DFT results

Hg3 Se2 Te1 in No. 36, -2% [001] uniaxial strain | GGA-PBEsol | calculated E_g 0.0 eV
TiRu7 in Fm-3m | r2SCAN-L (remark: doubtful: it includes the strain energy of another functional's geometry) | ΔE_f -0.1 eV atom⁻¹
Ga1 Mg1 N3 Si1 in No. 9, biaxial ε_∥ = +1%, (001) plane | GGA-PBEsol | V/N 11 A^3/atom
Br4 Rb2 S1 in No. 139 | evGW@r2SCAN | calculated E_g 5.1 eV
intermetallic Mo₃Rh₄Co in No. 35 | PET-OMat-S (machine-learned potential) | ΔE_f 0.0 eV atom⁻¹
Mg2 N4 Si1 Sn1 in No. 82, biaxial ε_∥ = -3%, (001) plane | PBEsol+D3 | elastic strain energy 8.788 meV per atom | direction-averaged in-plane stress σ_ip (positive for tension) -4.075 GPa
strontium palladium bismuth antimonide Sr₄Pd₈Bi₃Sb in No. 42 | r2SCAN meta-GGA | density of states N(E) averaged over approximately E_F ± 0.4 eV 0.440 states/eV per atom
InAlWO6 in P-31c | r2SCAN meta-GGA | V/N 11 A^3/atom